| crystal | symmetry | system | functional | remark | result | lab value |
|---|---|---|---|---|---|---|
| ZnCu6O8 | Fm-3m, cubic | -1% uniaxial strain along [111] | OFR2 | - | density of electronic states g(E) within roughly 0.4 eV on either side of the Fermi level 0.464 states/eV per atom | - |
| HP1-SiS2 | - | - | HSE06+D3 | - | calculated band-gap energy 4.3 eV | - |
| Au2CaGeS2Se2 | C2, monoclinic | -1.2% biaxial strain in the (100) plane | HSE06+D3 | - | calculated band-gap energy 2.0 eV | - |
| HgPtF6 | R-3, rhombohedral | - | DFT-PBEsol | doubtful: two programs disagree under PBEsol | transverse wave speed cT in a polycrystalline solid 1.218 km s⁻¹; elastic Debye temperature θD 168.1 K | - |
| dhcp Co | - | - | rev-vdW-DF2+SOC | - | net spin moment 1.6 Bohr magnetons per atom | Co (fcc, Fm-3m): saturation moment per atom 1.7 μB (approximate value) |
| Li2ZnSiTe4 | I-4 | - | DFT-r2SCAN | - | lowest q = 0 optical phonon frequency ν_opt (minus sign if imaginary) 47.65 1/cm | - |
| Ni5Fe | P4/mmm, tetragonal | - | WC | - | density of electronic states g(E) within roughly 0.2 eV on either side of the Fermi level 1.247 states/eV per atom; near-EF spin polarization -72.52 %; max. atomic spin moment ms 2.652 Bohr magnetons | - |
| TaGaSrO5 | C2/c, monoclinic | +0.75% uniaxial strain along [010] | BEEF-vdW | - | calculated minimum vertical band gap 3.751 eV | - |
| NiPt2Zr3Ge3 | P3m1, trigonal | - | DFT-PBEsol | - | lowest q = 0 optical phonon frequency ν_opt (minus sign if imaginary) 70.79 1/cm | - |
| CsPo | Pbam, orthorhombic | +3% biaxial strain in the (001) plane | DFT-r2SCAN | - | hole effective mass mh* harmonically averaged over directions 0.600 m0 | - |
| monoclinic CBr4 | - | - | r2SCAN+D3(BJ) | doubtful | hole effective mass mh* harmonically averaged over directions 5.906 m0 | - |
| Ti4Co2CuIn4 | P2/m | - | DFT-r2SCAN | - | formation energy from the elements -0.2 eV atom⁻¹ | - |
| MoZr2Sb | P4/mmm, tetragonal | - | PET-OMat-S (machine-learned potential) | - | formation energy from the elements -0.3 eV atom⁻¹ | - |
| InAu3Mg4 | P4/mmm, tetragonal | - | DFT-HSE06 | - | density of electronic states g(E) within roughly 0.2 eV on either side of the Fermi level 0.259 states/eV per atom | - |
| Al5InSbAs5 | P3m1, trigonal | - | SevenNet-0 (machine-learned potential) | - | elastic stiffness c44 21.09 GPa; Poisson's ratio (Voigt–Reuss–Hill average) 0.317; Vickers hardness HV from an empirical formula 3.683 GPa; polycrystalline P-wave velocity 4.750 km s⁻¹; transverse wave speed cT in a polycrystalline solid 2.461 km s⁻¹; elastic Debye temperature θD 278.1 K | - |
| CdCaPH | R-3m, rhombohedral | - | AM05 | - | electron effective mass 0.48 m0 | - |
| Ca5MgTe5S | Cm | - | DFT-r2SCAN | - | calculated minimum vertical band gap 2.531 eV | - |
| Pb4CGe3 | P3m1, trigonal | - | optB88-vdW | - | formation energy from the elements 0.6 eV atom⁻¹ | - |
| InFeRuNb | F-43m, cubic | - | DFT-HSE06 | - | calculated band-gap energy 0.9 eV | - |
| Co4Ag3Al | Cm | spins ferromagnetic | optB88-vdW | - | net spin moment 0.7 Bohr magnetons per atom | - |
| Au2Co2TeO6 | C2/m | +3% biaxial strain in the (010) plane | DFT-HSE06 | - | max. atomic spin moment ms 2.716 Bohr magnetons | - |
| SnMo4V | Cmmm, orthorhombic | at 3 GPa | DFT-r2SCAN | - | density of electronic states g(E) within roughly 0.2 eV on either side of the Fermi level 0.912 states/eV per atom | - |
| NbC | P63/mmc, hexagonal | - | DFT-HSE06 | - | calculated band-gap energy 0.0 eV | NbC (NaCl type, Fm-3m): band gap 0 eV (a metal, no gap) |
| GaCoFeZr | F-43m, cubic | - | DFT-HSE06 | - | calculated minimum vertical band gap 1.087 eV | - |